Computed values

Calculations on the four-layer hexagonal inclusion on (111) in cubic AlAs (space group F-43m) (both boundaries taken together) with LDA on r2SCAN geometries (remark: not checked against measurements) yield a fault energy per unit area of 43.3 mJ/m². With PBEsol, we obtain for the band of the bend of OH bonded to two Al (the 4th highest in wavenumber of 5 such; one mode per cell) at the reacting site after the step O-H* + MoCl5 → O-MoCl4* + HCl on surface-hydroxylated α-Al2O3(0001) with bridge-bonded OH at an areal density of 15.3 nm⁻² (supercell cross-section 1.4 nm²) (remark: not checked against measurements; the product may have lower forms) an infrared intensity per cell for polarization perpendicular to the surface of 16 km/mol. Calculations on the reaction H(surface) + 1/2 I2(g) → I(surface) + 1/2 H2(g) on I-exchanged Si(111):H (one H per top Si atom) with 2.6 H per nm² converted to I (1.15 nm^2 surface supercell) with rev-vdW-DF2//r2SCAN+rVV10 (remark: r2SCAN+rVV10 missed its lab check on metals) yield an integral reaction energy at this coverage, averaged from zero coverage of -1.01 eV. With r2SCAN-D4//PBE0-D3(BJ), we obtain for the gas-phase reaction Ir(iPr-amd)(C2H4)2 → Ir(C2H4)2 + iPr-amd (iPr-amd: N,N'-diisopropylacetamidinato) (remark: not checked against measurements) a BDE_298 of 317.4 kJ mol⁻¹. Calculations on an O atom (in C9H17N2O3Zr; bonded to 2 O) of the adsorbed product of the step O-Zr(C5H5)(NMe2)2* + O3 → O-Zr(NMe2)2(C5H5O3)* (earlier: ZrCp(NMe2)3 binds at O-H and loses NMe2 as HNMe2) on hydroxylated m-ZrO2(-111) at a bridging OH coverage of 4.5 nm⁻² (surface coverage 0.75 nm⁻²) with r2SCAN on r2SCAN+rVV10 geometries (remark: the product may have lower forms; less sure, as electrons probably drifted into a level that the hole pulls down) yield an O Bader charge (core-hole state, incl. hole charge) of 0.04 e and a ΔN_Bader of the adsorbate (core-hole state minus ground state, overestimates charge transfer) of 0.16. With PBE0-D3(BJ)//ωB97X-D3(BJ), we obtain for the gas-phase dissociative ionization e⁻ + TiCl(NH2)2 → Ti(NH2)2 + Cl⁺ + 2 e⁻ (remark: not checked against measurements) an Eth (thermochemical, 0 K) of 17.97 eV. With r2SCAN+rVV10, we obtain for the reaction [C5H7O2]* + Ru(EtCp)(dmpd) → dmpd* + [C5H7O2]Ru(EtCp)* (Ru(EtCp)(dmpd) = (2,4-dimethylpentadienyl)(ethylcyclopentadienyl)ruthenium) at a full inhibitor layer of acetylacetone (enol) (bound by Hacac → C5H7O2* + ½ H2; 3.4 per nm²) on bare TiN(100) surface (simulation cell cross-section 1.78 nm²) (remark: not checked against measurements; from a constrained structure, not a true saddle; its electronic state is in doubt) an activation energy from the adsorbed state of 6.56 eV. Calculations on the aqueous oxidation of the Si-Si bond of SiH3-SiH3 (a cluster model of silicon) by H2SO5 (3 further explicit waters, etchant at 1 mol/L, its parts already together, one-step oxidation) with ωB97M-V/SMD//B3LYP-D4 (remark: this method missed its lab check) yield a G(reactant complex) − G(separated reactants) at 25 °C of 27.9 kJ mol⁻¹, a Gibbs energy of the transition state relative to the separated reactants (2 Si-O bonds form, Si-Si breaks, O-O breaks and 2 H transfers, 25 °C) of 136.2 kJ/mol and a Gibbs free energy of the product complex relative to the separated reactants at 25 °C of -481.9 kJ mol⁻¹. Calculations on the etch step (*O)2SiF2 + HCl(g) + H2O(g) → (*O)SiClF2 + *OH + H2O(g) (HCl breaking the Si-O back bond, with H2O as the proton's relay; once the site has reacted with 1 HF) on α-cristobalite SiO2(101) with 4.9 ≡Si-OH per nm² (one OH per surface Si bearing it) (1.63 nm^2 surface supercell) with ωB97M-V//r2SCAN+rVV10 (remark: r2SCAN+rVV10 missed its lab check on barriers; a higher saddle may lie on the way; the saddle covers only a later part of the step; the saddle covers only part of the step) yield an activation barrier from the start of the path of 0.96 eV, a transition-state energy relative to the separated reactants of 0.19 eV and a reverse barrier from the adsorbed products of 0.47 eV. With CCSD(T)//PBE0-D3(BJ), we obtain for the gas-phase reaction IrI3 → IrI2 + I (remark: not checked against measurements; the program warned about an electronic state; a ground state's spin is unsure; spin-orbit coupling is treated only roughly) an enthalpy change for the reaction at 298 K of 115.6 kJ mol⁻¹. Calculations on C_i near the SiO2/4H-SiC interface, polar (0001) and (000-1) faces (0.5 Å into the 4H-SiC from interface 1, the Si face, (0001), of 4H-SiC against SiO2, bonded to 2 C + 1 Si at charge +2, bonded to 1 C + 3 Si at charge -2) with HSE06 (remark: one site in one model; this method missed its lab check) yield a (+1/0) charge transition level above the VBM of amorphous SiO2 of 3.49 eV and an energy from the +1/0 transition level up to the amorphous SiO2 CBM of 3.98 eV. Calculations on a silicon dangling bond with three oxygen back bonds near the interface between SiO2 and Si(001) (model 2) (d = 2.6 Å into a-SiO2 from interface 1, EF − EV(Si) = 0, H2-molecule chemical potential) with r2SCAN (remark: one site in one model; its depth differs with its charge; not checked against measurements) yield a formation energy starting from the H-saturated site, charge state q = +1 of 2.27 eV. Calculations on hydrogen interstitial near the heterointerface of an amorphous SiO2 film on amorphous InGaZnO4 (on the a-InGaZnO4 side, 3.5 Å from interface 1, bonds: 1 O at charge +1, 1 Ga at charge -1) with HSE06 (remark: one site in one model; one charge is only metastable; its depth differs with its charge; this method missed its lab check; includes rebonding) yield a mass-weighted displacement ΔQ between charge states +1 and -1 of 9.2 amu^½ Å. With harmonic transition-state theory on optB88-vdW//rev-vdW-DF2, we obtain for cleavage of iodine from surface-bound AlFI2, with AlFI and I both staying adsorbed, on Al3Ta(110) terminated by aluminum (remark: the same calculation in rev-vdW-DF2 missed its lab check on barriers) a log10 of the forward rate coefficient in s⁻¹ at 200 °C of 7.5, a log10 of the forward rate coefficient in s⁻¹ at 300 °C of 8.3, a log10 of the forward rate coefficient in s⁻¹ at 400 °C of 9.0, a log10 of the reverse reaction rate per site in s⁻¹ at unit coverages and 300 °C of 12.1 and a log10 of the reaction probability per gas-surface collision at 300 °C of 0.0. With transition-state theory with Eckart tunneling on ωB97M-V//ωB97X-D3(BJ), we obtain for the gas-phase reaction Si(OCH3)3(CH2CH2CH3) + B(OH)(OSiH3)2 → Si(OCH3)2(CH2CH2CH3)(OB(OSiH3)2) + CH3OH (second reactant: a molecular model of boron's hydroxyl; surface modeled: silica) (remark: not checked against measurements) a log10 k at 100 °C (high-pressure limit, k in cm³ molecule⁻¹ s⁻¹) of -28.4, a log10 k at 200 °C (high-pressure limit, k in cm³ molecule⁻¹ s⁻¹) of -26.0, a log10 k at 300 °C (high-pressure limit, k in cm³ molecule⁻¹ s⁻¹) of -24.4 and a log10 k at 400 °C (high-pressure limit, k in cm³ molecule⁻¹ s⁻¹) of -23.2. With LC-ωPBE-D3(BJ)/SMD//B3LYP-D4, we obtain for the aqueous cleavage of the Si-N bond of Si(OSi(OH)3)(OH)2-NHSiH3 (a cluster model of nitride with silica on it) by HF (3 additional explicit water molecules, 1 M etchant, associative mechanism) (remark: this method missed its lab check; ωB97M-V's Si-N barriers are far below those from measured etch rates) a Gibbs energy of activation at 25 °C taken as the largest increase from the reactants or any preceding minimum of 39.3 kJ mol⁻¹ and a log₁₀(k_TST/s⁻¹) per bond (25 °C, [etchant] = 1 M) of 5.9. Calculations on gaseous YI3 with PBE0-D3(BJ) yield a d(Y-I), centre to ligand of 2.796 Å, a q_IAO of the central Y of 1.03 e and a q(Y) of the central atom from Bader analysis of 1.97 e. With ωB97M-V//ωB97X-D3(BJ), we obtain for the process SOF3(g) + e⁻ → SOF2(g) + F⁺(g) + 2e⁻ (remark: not checked against measurements) an Eth (thermochemical, 0 K) of 18.36 eV. With r2SCAN-D4/SMD//B3LYP-D4 with no outer waters, we obtain for the aqueous conversion of [GaF3(OH)(H2O)2]⁻ (octahedral, singlet) to [GaF3(OH)]⁻ (tetrahedral, singlet) (mass-balanced with liquid-phase water) (remark: not checked against measurements) a standard Gibbs energy change at 25 °C of -29.2 kJ mol⁻¹. Calculations on scandium-doped wurtzite GaN, 16.7% of cation sites, column-ordered along the c direction (fully relaxed Ga40Sc8N48 supercell, single-domain) with LDA (remark: not checked against measurements) yield an e33 piezoelectric coefficient of 1.25 C/m², an e31 piezoelectric coefficient of -0.51 C/m², an e15 piezoelectric coefficient of -0.31 C/m² and an effective piezoelectric stress coefficient e31,f of a clamped film of -0.96 C/m². Calculations on an O atom (bonded to 2 In and 2 Ga; 3.67 Å from the defect) at interstitial H (charge -1; as H on metal; nearest metals Zn at 1.7 Å, Ga at 1.7 Å, Zn at 2.7 Å, Ga at 3.2 Å and Ga at 3.2 Å) in amorphous-phase InGaZnO4 with r2SCAN (remark: such values missed their lab check; a learned potential made the glass; usually not the lowest form at this charge) yield a nuclear quadrupole coupling constant C_Q of ¹⁷O of 2.68 MHz and a η (EFG) of 0.09. With ωB97X-D3(BJ), we obtain for gaseous Zr(NEt2)⁺ (triplet, rearranged, cation of: (diethylamido)zirconium) a Hirshfeld atomic charge of Zr of 0.80 e and a Hirshfeld Nα − Nβ for the Zr atom of 1.91. Calculations on gaseous Rh(C2H4) (name: (ethylene)rhodium) with ωB97X-D3(BJ) yield a Hirshfeld atomic charge of Rh of 0.21 e, a total Hirshfeld charge of the C2H4 fragment of -0.21 e, a Hirshfeld Nα − Nβ for the Rh atom of 1.00 and a Hirshfeld spin population on the ethylene ligand of -0.01. Calculations on the band of the bend of SiH bonded to three Ge (2 modes per cell) at the reacting site after the step Si-H* + Hf(NMe2)4 → Si-Hf(NMe2)3* + HNMe2 on H-terminated Si0.5Ge0.5(100)-(2×1) (one H per dimer atom) (supercell cross-section 1.2 nm²) with r2SCAN+rVV10 (remark: one random arrangement of the alloy; the product may have lower forms) yield an intensity-weighted centroid of the harmonic frequencies of 610 cm-1 and a harmonic frequency of the deuterated isotopologue (D replacing H) of 453 cm-1.